Calculated properties

Calculations on As on Se's site in Ge4SeS3 (P-1) (an ordered alloy) with DFT-HSE06 (remark: not checked against measurements) yield a PL band width W(300 K) for electron capture by the 0 state of 0.28 eV.
Calculations on a platinum-on-indium substitution in ordered In$_{0.25}$Al$_{0.75}$P (P$\bar{4}$3m) (ordered alloy) with DFT-HSE06 yield a PL FWHM (300 K, hole capture, initial charge -1) of 0.27 eV.
Calculations on interstitial Ru in cubic La2O3 (Ia-3) with DFT-HSE06 (remark: a lower state may be missing; this method missed its lab check on levels) yield a PL band width W(300 K) for electron capture by the +3 state of 0.60 eV.
Calculations on an iridium-on-boron substitution in Al$_{7}$BN$_{8}$ (Cm) (ordered alloy) with DFT-HSE06 yield a PL FWHM (300 K, hole capture, initial charge -1) of 0.63 eV.
Calculations on an interstitial tantalum atom in ordered In$_{0.25}$Al$_{0.75}$As (P$\bar{4}$3m) (ordered alloy) with DFT-HSE06 (remark: a lower state may be missing; this method missed its lab check on levels) yield a PL FWHM (300 K, hole capture, initial charge +1) of 0.24 eV.
With DFT-HSE06, we obtain for a potassium-on-dysprosium substitution in bixbyite Dy$_{2}$O$_{3}$ (Wyckoff 8a site, 6-fold coordinated by O, mean neighbour distance 2.28 Å) (remark: a charge may not be stable) a PL band width W(300 K) for electron capture by the -1 state of 0.65 eV.
Calculations on O on P's site in Ga3AlP4 (P-43m) (an ordered alloy) with DFT-HSE06 (remark: a charge may not be stable; this method missed its lab check on levels) yield a PL FWHM (300 K, hole capture, initial charge 0) of 0.38 eV.
Calculations on a barium-on-tin substitution in Zn$_{2}$SnO$_{4}$ (P4$_{1}$22) with DFT-HSE06 yield a PL FWHM (300 K, hole capture, initial charge -2) of 0.51 eV.
With DFT-HSE06, we obtain for a silver-on-aluminum substitution in ordered In$_{0.5}$Al$_{0.5}$P (P$\bar{4}$m2) a PL band width W(300 K) for electron capture by the -1 state of 0.21 eV.
Calculations on a nickel-on-germanium substitution in rutile GeO$_{2}$ (P4$_{2}$/mnm) with DD-RSH-CAM (remark: this method missed its lab check on levels) yield a PL FWHM (300 K, hole capture, initial charge -2) of 0.69 eV.
Calculations on Ir on Zn's site in Zn4SeS3 (P-43m) (an ordered alloy) with DFT-HSE06 yield a PL band width W(300 K) for electron capture by the +1 state of 0.35 eV.
Calculations on Sr on Al's site in ScAl7N8 (Cm) (an ordered alloy, on the 2a site with 4 N neighbours at a mean 1.91 Å) with DD-RSH-CAM (remark: this method missed its lab check on levels) yield a PL band width W(300 K) for electron capture by the 0 state of 0.61 eV.
With DD-RSH-CAM, we obtain for a rhenium-on-hafnium substitution in 1T-HfS$_{2}$ (P$\bar{3}$m1) a PL FWHM (300 K, hole capture, initial charge -1) of 0.34 eV.
Calculations on a barium-on-magnesium substitution in rutile MgF$_{2}$ (P4$_{2}$/mnm) with DFT-HSE06 yield a PL band width W(300 K) for electron capture by the +1 state of 1.07 eV.
With DFT-HSE06, we obtain for a vanadium-on-gallium substitution in luzonite Ga$_{0.75}$Al$_{0.25}$As (P$\bar{4}$3m) (ordered alloy) (remark: this method missed its lab check on levels) a PL FWHM (300 K, hole capture, initial charge -1) of 0.23 eV.
With DFT-HSE06, we obtain for a calcium-on-aluminum substitution in zinc-blende AlP (F$\bar{4}$3m) (remark: not checked against measurements) a PL band width W(300 K) for electron capture by the 0 state of 0.34 eV.
With DD-RSH-CAM, we obtain for an interstitial tantalum atom in ordered Mg$_{0.25}$Zn$_{0.75}$Se (P$\bar{4}$3m) (ordered alloy) (remark: a lower state may be missing; this method missed its lab check on levels) a PL band width W(300 K) for electron capture by the +3 state of 0.30 eV.
Calculations on an interstitial argon atom in alpha-AlF$_{3}$ (R$\bar{3}$c) with DD-RSH-CAM (remark: a lower state may be missing; the carriers may be the host's own; a charge may not be stable; this method missed its lab check on levels) yield a PL band width W(300 K) for electron capture by the +1 state of 1.11 eV.
Calculations on an interstitial carbon atom in ordered Ga$_{0.25}$Al$_{0.75}$P (P$\bar{4}$3m) (ordered alloy) with DFT-HSE06 (remark: a lower state may be missing; this method missed its lab check on levels) yield a PL band width W(300 K) for electron capture by the +1 state of 0.39 eV.
Calculations on vanadium (V, which isn't a vacancy) on Ta's site in Ta3N5 (Cmcm) (on the 8f site with 6 N neighbours at a mean 2.09 Å) with DFT-HSE06 (remark: this method missed its lab check on levels) yield a PL FWHM (300 K, hole capture, initial charge -1) of 0.55 eV.
Calculations on a rhenium-on-strontium substitution in tausonite (SrTiO$_{3}$) with DFT-HSE06 (remark: an unsure finite-size correction) yield a PL band width W(300 K) for electron capture by the +5 state of 0.68 eV.
Calculations on a titanium-on-gallium substitution in ordered Ga$_{0.875}$Al$_{0.125}$As (F$\bar{4}$3m) (site 24g of an ordered alloy, 4 As neighbours, ⟨d⟩ = 2.46 Å) with DD-RSH-CAM (remark: this method missed its lab check on levels) yield a PL FWHM (300 K, hole capture, initial charge -1) of 0.18 eV.
With DD-RSH-CAM, we obtain for a platinum-on-lead substitution in tetragonal PbTiO$_{3}$ a PL band width W(300 K) for electron capture by the +1 state of 0.69 eV.
With DFT-HSE06, we obtain for a nickel-on-zinc substitution in ordered Mg$_{0.125}$Zn$_{0.875}$Se (F$\bar{4}$3m) (site 24g of an ordered alloy, 4 Se neighbours, ⟨d⟩ = 2.46 Å) (remark: this method missed its lab check on levels) a PL FWHM (300 K, hole capture, initial charge -1) of 0.26 eV.